crystal; space group; theory; result
CuCdMnPtO6; Pmmm; r2SCAN+rVV10; formation energy -1.3 eV per atom
F4 O2 Rb2 W1; Cm; HSE06 hybrid DFT; "theoretical smallest direct gap 5.88 eV; theoretical band-gap energy (incl. SOC) 5.79 eV"